Computed values

rev-vdW-DF2//r2SCAN+rVV10 run on amorphous HfO2 with 6.7 OH per nm², reaction Hf(NMe2)4 → HfC8H24N4(H)* (in which the surface's O-H bond parts, with what it took from the surface in brackets; Hf(NMe2)4 = tetrakis(dimethylamido)hafnium) at a full inhibitor layer of imidazole (bound by imidazole + OH* → C3H3N2* + H2O; 3.3 per nm²), less one molecule per cell,, 1.19 nm² cell (remark: not checked against measurements; one patch of a glass that a learned potential made) finished: ΔE, separated reactants → adsorbed products = -1.95 eV